Calculations on Sc substituting for Cu in stannite Cu2ZnGeS4 [I-42m] (1 in 8) with DFT (PBEsol) yield a calculated energy separation between the highest filled and lowest empty states of 0.000 eV.

With r2SCAN+D4, we obtain for I_Te (site 3 of 5) in a sheet of Ga4In2Te5Se (substituted fraction x = 1/15) (remark: doubtful) an energy of substitution of 0.75 eV.

With DFT (r2SCAN), we obtain for Nb_Ge in Ni2GeO4 [Fd-3m] (substituted fraction x = 1/4) a cell spin magnetic moment of 15.02 Bohr magnetons and a maximum site-projected spin moment of 1.651 Bohr magnetons.

With hybrid DFT (HSE06), we obtain for the (10-10) surface of Pt3GeBi5 [P31m] (5.7 Å film) (remark: doubtful: it includes the strain energy of another functional's geometry) an E_surf of 0.66 J m⁻².

Calculations on Sn3Ba2O8 (110) [C2/m] (17.1 Å thick film) with DFT (r2SCAN) yield a CBM depth below vacuum of 2.52 eV.

Calculations on Pb_Li (site 1 of 2) in Föppl-structure LiO (substituted fraction x = 1/36) with OFR2 (remark: doubtful: it includes the strain energy of another functional's geometry) yield an energy of substitution of 5.05 eV.

With DFT (r2SCAN), we obtain for Al_Ga^{0} in Al2GaSc3N6 [P-3m1] (48-atom supercell) a mean radial displacement of the defect's first coordination shell (positive outward) of -0.039 Å and a displacement d_max of the most displaced host atom of 0.039 Å.

With hybrid DFT (HSE06), we obtain for CuAuRb2Te2 (100) [C2/m] (8.0 Å thick film) a calculated smallest valence-to-conduction band gap at the same k-point of 2.325 eV.

With PET-OMAD-S (machine-learned potential), we obtain for Ru3Ta2La (110) [P4/mmm] (8.9 Å thick film) an E_surf of 1.94 J m⁻².

Calculations on NbW4 [C2/m] with SCAN+rVV10 yield a DOS within ~0.2 eV of EF of 0.383 states/eV per atom.

With DFT (r2SCAN), we obtain for CdPdLa (10-10) [P-62m] (19.8 Å thick film) a DOS within ~0.2 eV of EF of 0.723 states/eV per atom.

With DFT (r2SCAN), we obtain for Sr substituting for Ba in BaPtCu [P-6m2] (1 in 8) an energy of substitution of -0.04 eV.

With hybrid DFT (HSE06), we obtain for Ir_i^{0} in Al5Cu3Ir2 [C2/m] (30-atom supercell) a DOS within ~0.4 eV of EF of 0.264 states/eV per atom.

With DFT (PBEsol), we obtain for Y4SiGeS2 (100) [I-4m2] (14.1 Å thick film) a DOS within ~0.2 eV of EF of 0.252 states/eV per atom.

Calculations on NiPt2Fe3 (100) [C2/m] (19.2 Å thick film) with GAM yield a workfunction of 4.75 eV.

With DFT (PBEsol), we obtain for a neutral H interstitial in La2Au3ZnGa4 [P-4m2] (30-atom cell) a DOS within ~0.4 eV of EF of 0.438 states/eV per atom.

With hybrid DFT (HSE06), we obtain for Ga_i^{0} in GaIn6N7 [Imm2] (relative to the pure elements, supercell of 28 atoms) (remark: doubtful: it includes the strain energy of another functional's geometry) a formation energy of 4.53 eV.

Calculations on TlNa2As (010) [P2_1/m] (6.8 Å thick film) with DFT (r2SCAN) yield a calculated smallest valence-to-conduction band gap at the same k-point of 0.982 eV.

Calculations on Sr3BaSi8 [P-3m1] with DFT-LDA yield a DOS within ~0.4 eV of EF of 0.260 states/eV per atom and an enthalpy of mixing ΔH_mix from the P-3m1 end members BaSi2 and SrSi2 of 2.950 meV atom⁻¹.

With AM05, we obtain for RuCs2Cl6 (110) [Fm-3m] (14.3 Å thick film) a workfunction of 5.38 eV.

With DFT (PBEsol), we obtain for Ag substituting for Mn in tau-MnAl [P4/mmm] (1 in 16) an energy of substitution of 0.69 eV.

With DD-r2SCANH, we obtain for V_Ba^{0} (next to 2 Se and 4 Te) in Ba4SeTe3 [Cmmm] (32-atom supercell) (remark: doubtful: the k-mesh, or the interpolation on it, may be too coarse) a calculated largest gap near EF of 2.134 eV.

With DFT (r2SCAN), we obtain for MoWOsTe4 [P-1] a hole effective mass (harmonic mean over directions) of 0.576 m_0 and an enthalpy of mixing ΔH_mix from the P-1 end members Mo2OsTe4 and W2OsTe4 of -2.532 meV atom⁻¹.

With r2SCAN+rVV10, we obtain for PdRb2SSe [Imm2] a ΔEf of -1.08 eV per atom.